First-principles data

Cs2Pb2O3 in I213, (110) surface | r²SCAN+rVV10 (remark: may be polar) | surface energy γ: 0.51 J/m²
Zn3Te2Se in Cc, (33-1) surface | r²SCAN+rVV10 | surface energy γ: 0.47 J/m²
Pb3CdSe4 in Pm-3m, (211) slab | r²SCAN+rVV10 (remark: perhaps lowered by a distortion) | surface energy γ: 0.39 J/m²
Li2BeI4 in I-42m, (213) surface | r²SCAN+rVV10 | surface energy γ: 0.26 J/m²